GaIr7 [Fm-3m] by SevenNet-0 (machine-learned potential) (remark: without LO-TO splitting) -> ω_max(Γ) 137 cm⁻¹
ordered Ga0.5Al0.5P0.5Sb0.5 [Pmc21] by GGA-PBEsol (remark: without LO-TO splitting) -> ω_max(Γ) 429 cm⁻¹
C8H18N2O4 [C2/m], at 1.5 GPa by PET-OMat-S+D3(BJ) (machine-learned potential) (remark: without LO-TO splitting) -> ω_max(Γ) 3088 cm⁻¹
CoCu3Al4 [Cmmm] by MACE-MPA-0 (machine-learned potential) (remark: without LO-TO splitting) -> ω_max(Γ) 337 cm⁻¹
Al3PtTi2 [P63/mmc] by EAM (force field) (remark: doubtful: it relaxed to a cell whose proportions differ from the given one's by over 8%; without LO-TO splitting) -> ω_max(Γ) 422 cm⁻¹
RbKNaP [P63mc] by PET-MAD-S 1.6 (machine-learned potential) (remark: without LO-TO splitting) -> ω_max(Γ) 181 cm⁻¹
PtY3Zn2 [P-3m1] by SevenNet-0 (machine-learned potential) (remark: without LO-TO splitting) -> ω_max(Γ) 155 cm⁻¹
Al2CFe2La2 [C2/m] by MACE-MPA-0 (machine-learned potential) (remark: doubtful: it relaxed to a cell whose proportions differ from the given one's by over 8%; without LO-TO splitting) -> ω_max(Γ) 815 cm⁻¹
MgOs2Ta [P4/mmm] by GGA-PBEsol (remark: without LO-TO splitting) -> ω_max(Γ) 353 cm⁻¹
AgSbS16F6 [C2/c], at 2 GPa by HSE06+D3(BJ) (remark: without LO-TO splitting) -> ω_max(Γ) 663 cm⁻¹
Al4IrNi2Pt [Pmm2] by MACE-MPA-0 (machine-learned potential) (remark: without LO-TO splitting) -> ω_max(Γ) 330 cm⁻¹
MgHg2Be2Se5 [I-4m2] by PET-OMAD-S (machine-learned potential) (remark: without LO-TO splitting) -> ω_max(Γ) 507 cm⁻¹